Computed values

| compound | system | theory | remark | ΔE‡ [eV] | ΔE‡_rev (adsorbed products) [eV] |
|---|---|---|---|---|---|
| amorphous SiO2 with 4.1 OH/nm² | reaction O-H* + O-B(OH)2* → (O)2B(OH)* + H2O (condensation; following O-H* + BCl3 → O-BCl2* + HCl and then O-BCl2* + H2O → O-BCl(OH)* + HCl and then O-BCl(OH)* + H2O → O-B(OH)2* + HCl; the grafted B is bonded to one O of the surface), 1.45 nm² cell | HSE06-D3(BJ)//r2SCAN+rVV10 | not checked against measurements; one patch of a glass that a learned potential made | 0.73 | 0.91 |